DFT results

We ran r2SCANh on ordered Pb4MgTe0.5S2.5Se2 (space group Amm2) (remark: doubtful: it includes the strain energy of another functional's geometry) and found that its energy of mixing from Pb4MgS3Se2 and Pb4MgTe3Se2 in the I4mm structure is 26.74 meV/atom.
When the neutral point defect Pt(Pd) (site 2 of 5) in Bi3Pd12Pt (space group P4/mmm) (supercell of 32 atoms) is calculated with PBEsol, the density of states within about 0.4 eV of the Fermi level is 0.788 states/eV per atom.
We ran PBEsol on a (010)-oriented surface of TmNaS2O8 (space group P21/m) (slab thickness = 3.4 Å) and found that its mean distance to the nearest neighbour is 1.627 Å, its distance between the film's outermost nuclei is 2.429 Å and its shortest distance between two atoms is 1.458 Å.
When a neutral Cr vacancy in Cr2RhN (space group P-6m2) (36-atom cell) is calculated with LDA, the density of states within about 0.4 eV of the Fermi level is 0.972 states/eV per atom.
We ran HSE06 on a (11-20)-oriented surface of NiTaSi (space group R-3m) (slab thickness = 5.8 Å) and found that its density of states within about 0.2 eV of the Fermi level is 0.453 states/eV per atom.
When MoBaF6 (space group R-3m) is calculated with r2SCAN+D3(BJ)-ATM, the largest spin moment on one atom is 1.289 μB.
We ran HSE06 on the point defect Hf(W) in WTa3 (space group P4/mmm) (1 out of 8) and found that its density of states within about 0.4 eV of the Fermi level is 0.909 states/eV per atom.
We ran PBEsol on a (010)-oriented slab of NbW2TiO8 (≈10-Å-thick layer with the outermost O substituted by S, indices in the ordered crystal's lattice basis) and found that its work function is 4.9 eV.